Computed values

Task: estimate the LDA result for B₃GaAs₄ (P3m1, no. 156).
Answer: ΔE_f 0.07 eV per atom